Relaxed structures from a DFT study of interstitial O at the threading edge (a-type) dislocation in GaN (P63mc)

They can include metastable forms and reference structures, such as a clean host or a free molecule. Learned potentials proposed many of the starting structures, and made any amorphous part.

The defect in the perfect supercell (Ga336N336O, charge +2, net moment 2 μB), relaxed in r2SCAN:
673
Lattice="17.5099 -19.2996 0 20.6935 19.2996 0 0 0 10.3674" pbc="T T T"
Ga 15.866 -14.626 0.009
Ga 19.092 -14.649 0.012
Ga 22.347 -14.613 0.006
Ga 14.305 -11.914 0.002
Ga 17.502 -11.911 0.005
Ga 20.699 -11.91 0.006
Ga 23.903 -11.907 0.001
Ga 19.102 -9.167 -0.001
Ga 1.586 -1.255 0.027
Ga 7.969 -0.923 -0.001
Ga 36.606 -0.929 0
Ga 34.977 1.846 0.003
Ga 6.422 1.853 0.001
Ga 7.984 4.614 0.003
Ga 33.409 4.608 0.003
Ga 17.278 -17.26 0.138
Ga 3.425 2.051 0.08
N 11.14 -11.943 1.949
N 9.549 -9.188 1.946
N 12.73 -9.182 1.948
N 25.474 -9.182 1.948
N 7.957 -6.433 1.944
N 11.139 -6.428 1.946
N 14.324 -6.427 1.947
N 17.509 -6.427 1.948
N 20.694 -6.427 1.948
N 23.88 -6.427 1.946
N 27.064 -6.428 1.945
N 30.247 -6.431 1.944
N 6.363 -3.676 1.945
N 9.547 -3.672 1.947
N 12.732 -3.672 1.946
N 15.917 -3.672 1.946
N 19.102 -3.672 1.945
N 22.287 -3.672 1.945
N 25.471 -3.673 1.944
N 28.655 -3.673 1.945
N 31.839 -3.675 1.945
N 1.6 -0.923 1.927
N 4.767 -0.908 1.948
N 11.139 -0.915 1.948
N 14.324 -0.916 1.945
N 17.509 -0.917 1.944
N 20.694 -0.918 1.943
N 23.879 -0.918 1.943
N 27.063 -0.918 1.944
N 30.247 -0.917 1.946
N 36.612 -0.913 1.948
N 12.734 1.841 1.947
N 15.918 1.838 1.944
N 19.102 1.837 1.942
N 22.286 1.837 1.942
N 25.47 1.837 1.943
N 28.653 1.839 1.945
N 31.834 1.841 1.95
N 11.145 4.599 1.949
N 14.326 4.595 1.945
N 17.51 4.593 1.942
N 20.694 4.591 1.942
N 23.878 4.592 1.942
N 27.061 4.593 1.944
N 30.244 4.596 1.948
N 15.918 7.349 1.943
N 19.102 7.346 1.941
N 22.286 7.346 1.941
N 25.47 7.347 1.942
N 9.556 7.358 1.95
N 12.736 7.354 1.946
N 28.653 7.35 1.945
N 11.146 10.113 1.946
N 14.328 10.109 1.943
N 17.509 10.102 1.942
N 20.693 10.099 1.941
N 23.878 10.1 1.941
N 27.062 10.103 1.943
N 15.919 12.865 1.943
N 19.101 12.855 1.941
N 22.286 12.853 1.94
N 25.47 12.855 1.942
N 17.512 15.621 1.944
N 20.694 15.607 1.937
N 23.879 15.609 1.938
N 17.466 -17.418 2.04
N 15.909 -14.683 1.963
N 19.102 -14.702 1.966
N 22.298 -14.692 1.962
N 14.319 -11.933 1.954
N 17.507 -11.937 1.959
N 20.697 -11.939 1.96
N 23.887 -11.935 1.954
N 15.916 -9.182 1.951
N 19.102 -9.182 1.953
N 22.288 -9.182 1.951
N 7.954 -0.913 1.953
N 33.43 -0.916 1.951
N 9.552 1.845 1.951
N 35.012 1.846 1.955
O 3.24 1.885 2.03
N 6.367 1.853 1.956
N 7.963 4.603 1.957
N 33.425 4.602 1.955
Ga 14.311 -15.611 2.601
Ga 17.488 -15.56 2.646
Ga 12.726 -12.856 2.592
Ga 15.903 -12.835 2.603
Ga 19.097 -12.824 2.604
Ga 22.302 -12.823 2.605
Ga 11.14 -10.104 2.587
Ga 14.32 -10.091 2.591
Ga 17.507 -10.086 2.594
Ga 20.696 -10.084 2.594
Ga 23.885 -10.087 2.592
Ga 27.067 -10.099 2.587
Ga 9.552 -7.352 2.584
Ga 12.733 -7.343 2.587
Ga 15.917 -7.339 2.588
Ga 19.102 -7.336 2.588
Ga 22.288 -7.337 2.587
Ga 25.473 -7.34 2.586
Ga 28.654 -7.347 2.584
Ga 4.785 -4.619 2.586
Ga 7.966 -4.602 2.585
Ga 11.145 -4.592 2.586
Ga 14.327 -4.588 2.585
Ga 17.511 -4.586 2.585
Ga 20.695 -4.585 2.585
Ga 23.879 -4.587 2.584
Ga 27.061 -4.59 2.584
Ga 30.242 -4.595 2.584
Ga 3.206 -1.871 2.587
Ga 6.385 -1.855 2.592
Ga 9.56 -1.84 2.589
Ga 12.739 -1.835 2.586
Ga 15.92 -1.833 2.584
Ga 19.103 -1.833 2.583
Ga 22.286 -1.833 2.583
Ga 25.469 -1.835 2.583
Ga 28.65 -1.837 2.584
Ga 31.829 -1.841 2.586
Ga 35.005 -1.849 2.588
Ga 1.513 0.89 2.581
Ga 4.885 0.869 2.647
Ga 7.987 0.92 2.598
Ga 11.153 0.921 2.589
Ga 14.331 0.921 2.584
Ga 17.512 0.921 2.583
Ga 20.694 0.92 2.582
Ga 23.877 0.92 2.582
Ga 27.058 0.919 2.583
Ga 30.237 0.919 2.587
Ga 33.409 0.919 2.595
Ga 36.556 0.905 2.628
Ga 6.39 3.696 2.61
Ga 9.564 3.685 2.593
Ga 12.741 3.679 2.586
Ga 15.921 3.676 2.583
Ga 19.102 3.674 2.581
Ga 22.285 3.673 2.581
Ga 25.468 3.674 2.582
Ga 28.649 3.675 2.585
Ga 31.827 3.68 2.591
Ga 7.972 6.449 2.594
Ga 11.15 6.439 2.588
Ga 14.329 6.433 2.584
Ga 17.51 6.428 2.581
Ga 20.693 6.426 2.58
Ga 23.877 6.426 2.581
Ga 27.06 6.429 2.583
Ga 30.241 6.434 2.587
Ga 12.737 9.193 2.584
Ga 15.916 9.184 2.582
Ga 19.1 9.18 2.58
Ga 22.285 9.178 2.58
Ga 25.47 9.18 2.582
Ga 28.654 9.186 2.584
Ga 14.324 11.945 2.582
Ga 17.503 11.934 2.582
Ga 20.69 11.929 2.58
Ga 23.879 11.929 2.581
Ga 27.066 11.935 2.583
Ga 15.912 14.697 2.583
Ga 19.089 14.682 2.584
Ga 22.284 14.678 2.581
Ga 20.659 17.428 2.581
Ga 20.705 -15.479 2.659
N 12.735 -12.862 4.545
N 11.143 -10.106 4.54
N 14.325 -10.1 4.543
N 17.51 -10.1 4.546
N 20.695 -10.1 4.546
N 23.879 -10.1 4.543
N 27.062 -10.105 4.54
N 9.552 -7.351 4.537
N 12.734 -7.346 4.539
N 15.918 -7.344 4.54
N 19.102 -7.344 4.541
N 22.286 -7.344 4.54
N 25.471 -7.346 4.538
N 28.653 -7.349 4.537
N 4.782 -4.607 4.535
N 7.959 -4.595 4.537
N 11.141 -4.591 4.538
N 14.325 -4.59 4.538
N 17.509 -4.589 4.538
N 20.694 -4.589 4.537
N 23.878 -4.59 4.537
N 27.062 -4.591 4.536
N 30.245 -4.594 4.536
N 3.203 -1.859 4.521
N 6.365 -1.837 4.543
N 9.548 -1.835 4.541
N 12.732 -1.834 4.538
N 15.917 -1.834 4.537
N 19.101 -1.834 4.536
N 22.286 -1.835 4.535
N 25.471 -1.835 4.536
N 28.655 -1.836 4.537
N 31.838 -1.838 4.539
N 35.02 -1.841 4.541
N 1.6 0.916 4.521
N 7.957 0.923 4.549
N 11.141 0.921 4.541
N 14.325 0.921 4.537
N 17.509 0.92 4.535
N 20.694 0.92 4.534
N 23.878 0.92 4.535
N 27.062 0.92 4.536
N 30.246 0.92 4.539
N 33.428 0.92 4.547
N 9.551 3.679 4.545
N 12.733 3.677 4.539
N 15.917 3.676 4.535
N 19.101 3.675 4.534
N 22.286 3.675 4.534
N 25.47 3.675 4.535
N 28.654 3.676 4.537
N 31.838 3.677 4.543
N 7.96 6.439 4.546
N 11.143 6.436 4.54
N 14.325 6.432 4.536
N 17.509 6.43 4.534
N 20.693 6.43 4.533
N 23.878 6.43 4.534
N 27.063 6.431 4.535
N 30.246 6.433 4.539
N 12.734 9.191 4.537
N 15.916 9.187 4.534
N 19.1 9.185 4.533
N 22.286 9.184 4.533
N 25.471 9.185 4.534
N 28.656 9.188 4.536
N 14.325 11.947 4.535
N 17.506 11.94 4.533
N 20.692 11.938 4.532
N 23.879 11.939 4.533
N 27.066 11.941 4.535
N 15.917 14.702 4.536
N 19.096 14.692 4.534
N 22.286 14.693 4.531
N 20.677 17.442 4.517
N 14.328 -15.621 4.553
N 17.51 -15.597 4.578
N 20.696 -15.605 4.566
N 15.916 -12.854 4.553
N 19.104 -12.857 4.555
N 22.288 -12.856 4.553
N 4.782 0.919 4.556
N 36.6 0.913 4.564
N 6.368 3.681 4.558
Ga 1.591 -0.982 5.106
Ga 17.481 -17.442 5.153
Ga 15.896 -14.68 5.202
Ga 19.094 -14.673 5.217
Ga 22.31 -14.677 5.206
Ga 11.137 -11.942 5.18
Ga 14.315 -11.93 5.185
Ga 17.504 -11.926 5.191
Ga 20.697 -11.924 5.191
Ga 23.891 -11.927 5.186
Ga 9.549 -9.19 5.176
Ga 12.729 -9.181 5.179
Ga 15.914 -9.176 5.182
Ga 19.102 -9.173 5.184
Ga 22.29 -9.174 5.183
Ga 25.476 -9.177 5.179
Ga 7.961 -6.439 5.176
Ga 11.142 -6.43 5.177
Ga 14.325 -6.425 5.178
Ga 17.51 -6.422 5.179
Ga 20.695 -6.421 5.178
Ga 23.88 -6.423 5.178
Ga 27.064 -6.426 5.176
Ga 30.245 -6.432 5.175
Ga 6.373 -3.688 5.178
Ga 9.555 -3.677 5.178
Ga 12.736 -3.672 5.177
Ga 15.919 -3.67 5.176
Ga 19.103 -3.669 5.176
Ga 22.287 -3.669 5.176
Ga 25.47 -3.671 5.175
Ga 28.652 -3.674 5.175
Ga 31.833 -3.678 5.176
Ga 4.782 -0.938 5.193
Ga 7.967 -0.921 5.184
Ga 11.148 -0.917 5.179
Ga 14.329 -0.916 5.176
Ga 17.511 -0.916 5.175
Ga 20.694 -0.916 5.174
Ga 23.877 -0.916 5.174
Ga 27.06 -0.917 5.175
Ga 30.241 -0.919 5.177
Ga 33.42 -0.922 5.181
Ga 36.6 -0.932 5.188
Ga 9.564 1.844 5.184
Ga 12.741 1.841 5.178
Ga 15.921 1.839 5.175
Ga 19.103 1.838 5.173
Ga 22.285 1.837 5.173
Ga 25.468 1.837 5.174
Ga 28.649 1.838 5.176
Ga 31.827 1.84 5.181
Ga 35 1.845 5.199
Ga 3.202 1.854 5.157
Ga 6.39 1.851 5.205
Ga 7.976 4.609 5.189
Ga 11.152 4.601 5.18
Ga 14.33 4.596 5.176
Ga 17.511 4.592 5.173
Ga 20.694 4.591 5.173
Ga 23.877 4.591 5.173
Ga 27.059 4.593 5.175
Ga 30.239 4.597 5.179
Ga 33.417 4.604 5.185
Ga 15.919 7.348 5.174
Ga 19.101 7.344 5.172
Ga 22.285 7.343 5.172
Ga 25.469 7.344 5.173
Ga 28.651 7.349 5.176
Ga 9.56 7.362 5.181
Ga 12.739 7.355 5.177
Ga 11.147 10.115 5.177
Ga 14.327 10.108 5.174
Ga 17.508 10.098 5.172
Ga 20.692 10.094 5.172
Ga 23.878 10.094 5.172
Ga 27.062 10.099 5.174
Ga 19.096 12.846 5.171
Ga 22.285 12.843 5.171
Ga 25.473 12.845 5.173
Ga 15.915 12.86 5.174
Ga 17.503 15.613 5.176
Ga 20.686 15.591 5.168
Ga 23.882 15.588 5.17
N 1.592 -1.007 7.038
N 17.51 -17.454 7.12
N 11.142 -11.944 7.133
N 14.322 -11.938 7.137
N 17.51 -11.938 7.143
N 20.695 -11.937 7.143
N 23.883 -11.937 7.137
N 9.55 -9.189 7.129
N 12.731 -9.183 7.132
N 15.916 -9.182 7.135
N 19.102 -9.182 7.136
N 22.288 -9.182 7.135
N 25.474 -9.183 7.132
N 7.958 -6.433 7.128
N 11.14 -6.429 7.13
N 14.324 -6.427 7.131
N 17.509 -6.427 7.131
N 20.694 -6.427 7.131
N 23.88 -6.427 7.13
N 27.064 -6.428 7.129
N 30.246 -6.431 7.128
N 6.366 -3.676 7.131
N 9.549 -3.673 7.13
N 12.732 -3.672 7.13
N 15.917 -3.672 7.129
N 19.102 -3.672 7.129
N 22.287 -3.672 7.128
N 25.471 -3.673 7.128
N 28.655 -3.673 7.128
N 31.838 -3.675 7.128
N 4.768 -0.916 7.147
N 7.955 -0.916 7.136
N 11.139 -0.916 7.132
N 14.324 -0.916 7.129
N 17.509 -0.917 7.128
N 20.694 -0.918 7.127
N 23.879 -0.918 7.127
N 27.063 -0.918 7.128
N 30.248 -0.918 7.13
N 33.432 -0.919 7.133
N 36.619 -0.919 7.143
N 3.185 1.848 7.125
N 9.549 1.842 7.136
N 12.733 1.84 7.13
N 15.917 1.838 7.128
N 19.102 1.837 7.126
N 22.286 1.837 7.126
N 25.47 1.837 7.127
N 28.655 1.838 7.129
N 31.839 1.84 7.134
N 7.961 4.601 7.141
N 11.143 4.598 7.133
N 14.326 4.595 7.128
N 17.509 4.592 7.126
N 20.694 4.591 7.125
N 23.878 4.591 7.126
N 27.062 4.593 7.127
N 30.245 4.595 7.131
N 33.428 4.599 7.138
N 15.918 7.348 7.126
N 19.101 7.346 7.125
N 22.286 7.345 7.125
N 25.47 7.346 7.126
N 28.654 7.349 7.128
N 9.554 7.357 7.134
N 12.736 7.354 7.129
N 11.145 10.113 7.129
N 14.327 10.109 7.127
N 17.508 10.1 7.125
N 20.693 10.098 7.124
N 23.878 10.098 7.125
N 27.063 10.102 7.126
N 19.099 12.849 7.123
N 22.286 12.848 7.123
N 15.919 12.864 7.127
N 25.472 12.85 7.124
N 17.511 15.621 7.129
N 20.689 15.594 7.12
N 23.882 15.595 7.121
N 15.915 -14.695 7.151
N 19.104 -14.694 7.166
N 22.289 -14.694 7.153
N 6.36 1.842 7.156
N 35.026 1.841 7.152
Ga 1.587 0.847 7.467
Ga 3.192 -1.882 7.745
Ga 20.679 17.418 7.745
Ga 14.315 -15.614 7.783
Ga 17.502 -15.605 7.779
Ga 20.699 -15.598 7.776
Ga 12.728 -12.858 7.775
Ga 15.91 -12.842 7.777
Ga 19.101 -12.834 7.787
Ga 22.294 -12.835 7.777
Ga 11.141 -10.105 7.77
Ga 14.321 -10.094 7.773
Ga 17.508 -10.088 7.776
Ga 20.696 -10.086 7.776
Ga 23.884 -10.089 7.773
Ga 27.066 -10.1 7.77
Ga 9.553 -7.353 7.768
Ga 12.734 -7.344 7.769
Ga 15.917 -7.339 7.771
Ga 19.102 -7.336 7.771
Ga 22.288 -7.337 7.771
Ga 25.473 -7.341 7.769
Ga 28.654 -7.348 7.767
Ga 4.788 -4.623 7.761
Ga 7.966 -4.601 7.768
Ga 11.146 -4.593 7.769
Ga 14.328 -4.588 7.769
Ga 17.511 -4.586 7.769
Ga 20.695 -4.585 7.768
Ga 23.879 -4.587 7.768
Ga 27.061 -4.59 7.767
Ga 30.242 -4.595 7.767
Ga 6.377 -1.847 7.774
Ga 9.558 -1.84 7.771
Ga 12.738 -1.835 7.769
Ga 15.92 -1.833 7.767
Ga 19.103 -1.833 7.767
Ga 22.286 -1.833 7.766
Ga 25.469 -1.835 7.766
Ga 28.651 -1.837 7.767
Ga 31.831 -1.841 7.769
Ga 35.01 -1.847 7.772
Ga 4.777 0.918 7.775
Ga 7.973 0.917 7.774
Ga 11.151 0.92 7.771
Ga 14.33 0.921 7.768
Ga 17.512 0.92 7.766
Ga 20.694 0.92 7.765
Ga 23.877 0.92 7.765
Ga 27.059 0.919 7.767
Ga 30.239 0.919 7.769
Ga 33.418 0.916 7.772
Ga 36.61 0.918 7.776
Ga 6.381 3.69 7.784
Ga 9.562 3.682 7.775
Ga 12.74 3.678 7.769
Ga 15.92 3.675 7.766
Ga 19.102 3.674 7.765
Ga 22.285 3.673 7.764
Ga 25.468 3.673 7.766
Ga 28.65 3.675 7.768
Ga 31.83 3.678 7.773
Ga 7.969 6.447 7.776
Ga 11.149 6.439 7.771
Ga 14.328 6.432 7.767
Ga 17.51 6.428 7.765
Ga 20.693 6.426 7.764
Ga 23.877 6.426 7.764
Ga 27.06 6.428 7.766
Ga 30.242 6.433 7.769
Ga 12.736 9.192 7.767
Ga 15.916 9.184 7.765
Ga 19.099 9.179 7.764
Ga 22.285 9.177 7.763
Ga 25.471 9.179 7.765
Ga 28.654 9.184 7.767
Ga 14.324 11.945 7.766
Ga 17.502 11.932 7.763
Ga 20.689 11.927 7.762
Ga 23.88 11.927 7.763
Ga 27.068 11.933 7.765
Ga 15.911 14.698 7.766
Ga 19.087 14.676 7.759
Ga 22.284 14.673 7.758
N 1.595 0.432 9.388
N 14.323 -15.614 9.739
N 17.478 -15.535 9.739
N 12.733 -12.859 9.728
N 15.906 -12.82 9.73
N 19.103 -12.835 9.741
N 22.301 -12.814 9.731
N 11.143 -10.105 9.723
N 14.321 -10.089 9.725
N 17.51 -10.089 9.729
N 20.695 -10.089 9.729
N 23.884 -10.086 9.725
N 27.063 -10.103 9.723
N 9.553 -7.351 9.721
N 12.733 -7.342 9.722
N 15.917 -7.34 9.724
N 19.102 -7.339 9.724
N 22.287 -7.34 9.723
N 25.472 -7.341 9.722
N 28.654 -7.349 9.72
N 4.801 -4.631 9.714
N 7.962 -4.595 9.721
N 11.142 -4.59 9.722
N 14.325 -4.588 9.722
N 17.509 -4.587 9.721
N 20.694 -4.587 9.721
N 23.879 -4.588 9.72
N 27.063 -4.59 9.72
N 30.244 -4.594 9.72
N 3.226 -1.923 9.71
N 6.364 -1.833 9.728
N 9.549 -1.836 9.725
N 12.733 -1.834 9.722
N 15.917 -1.834 9.72
N 19.102 -1.834 9.719
N 22.286 -1.834 9.719
N 25.471 -1.835 9.719
N 28.655 -1.836 9.72
N 31.838 -1.838 9.722
N 35.023 -1.835 9.726
N 7.969 0.918 9.729
N 11.145 0.921 9.724
N 14.326 0.921 9.72
N 17.509 0.921 9.719
N 20.694 0.92 9.718
N 23.878 0.92 9.718
N 27.062 0.92 9.719
N 30.244 0.919 9.722
N 33.422 0.916 9.726
N 36.623 0.933 9.743
N 6.375 3.688 9.74
N 9.554 3.68 9.728
N 12.735 3.677 9.722
N 15.917 3.675 9.719
N 19.101 3.675 9.717
N 22.286 3.674 9.717
N 25.47 3.675 9.718
N 28.654 3.675 9.721
N 31.835 3.677 9.726
N 7.963 6.443 9.73
N 11.144 6.436 9.723
N 14.325 6.431 9.72
N 17.508 6.429 9.717
N 20.693 6.428 9.717
N 23.878 6.429 9.717
N 27.063 6.43 9.719
N 30.246 6.432 9.722
N 12.734 9.191 9.72
N 15.913 9.184 9.718
N 19.099 9.182 9.716
N 22.286 9.181 9.716
N 25.472 9.182 9.717
N 28.657 9.185 9.72
N 14.324 11.946 9.719
N 17.499 11.931 9.716
N 20.689 11.932 9.716
N 23.882 11.932 9.716
N 27.072 11.933 9.717
N 15.915 14.703 9.72
N 19.075 14.666 9.712
N 22.285 14.677 9.715
N 20.649 17.374 9.709
N 20.734 -15.519 9.751
N 4.774 0.933 9.759
N 1.617 1.425 10.174
Ga 11.134 -11.94 10.363
Ga 9.549 -9.19 10.36
Ga 12.726 -9.175 10.363
Ga 15.913 -9.17 10.365
Ga 22.292 -9.168 10.365
Ga 25.48 -9.171 10.363
Ga 7.963 -6.44 10.359
Ga 11.142 -6.428 10.361
Ga 14.325 -6.423 10.362
Ga 17.509 -6.42 10.362
Ga 20.695 -6.419 10.362
Ga 23.881 -6.421 10.361
Ga 27.065 -6.424 10.36
Ga 30.244 -6.432 10.359
Ga 6.376 -3.689 10.358
Ga 9.556 -3.677 10.361
Ga 12.737 -3.672 10.361
Ga 15.919 -3.669 10.36
Ga 19.103 -3.668 10.36
Ga 22.287 -3.668 10.359
Ga 25.47 -3.67 10.359
Ga 28.652 -3.673 10.359
Ga 31.831 -3.679 10.36
Ga 4.777 -0.939 10.365
Ga 11.149 -0.917 10.362
Ga 14.329 -0.916 10.36
Ga 17.511 -0.915 10.358
Ga 20.695 -0.916 10.358
Ga 23.877 -0.916 10.358
Ga 27.06 -0.917 10.359
Ga 30.24 -0.919 10.361
Ga 33.419 -0.924 10.365
Ga 9.571 1.845 10.365
Ga 12.743 1.841 10.361
Ga 15.922 1.839 10.358
Ga 19.103 1.838 10.357
Ga 22.285 1.837 10.357
Ga 25.467 1.837 10.358
Ga 28.647 1.838 10.36
Ga 31.822 1.841 10.365
Ga 11.155 4.602 10.363
Ga 14.331 4.595 10.359
Ga 17.512 4.592 10.357
Ga 20.694 4.59 10.356
Ga 23.876 4.59 10.357
Ga 27.058 4.592 10.358
Ga 30.237 4.597 10.362
Ga 15.919 7.346 10.358
Ga 19.101 7.342 10.356
Ga 22.285 7.341 10.356
Ga 25.469 7.343 10.357
Ga 28.651 7.348 10.36
Ga 9.564 7.365 10.364
Ga 12.74 7.355 10.36
Ga 11.148 10.116 10.36
Ga 14.327 10.107 10.358
Ga 17.505 10.093 10.357
Ga 20.691 10.089 10.355
Ga 23.878 10.089 10.356
Ga 27.065 10.094 10.358
Ga 19.087 12.829 10.356
Ga 22.284 12.828 10.355
Ga 25.481 12.829 10.358
Ga 15.914 12.859 10.357
Ga 20.66 15.531 10.354
Ga 23.906 15.53 10.355
Ga 17.5 15.613 10.358
